Computed values

Compound & Symmetry & System & Method & Result & observed \\
\hline
niccolite (NiAs) & - & initial symmetry P63/mmc & r²SCAN & calculated band gap 0.00 eV & band gap 0 eV (niccolite, metallic, no gap) \\
Cd2ZnTe3 & Cmc21 & -1% biaxial strain in the (010) plane & PBE0@PBE & calculated smallest direct gap 2.376 eV & - \\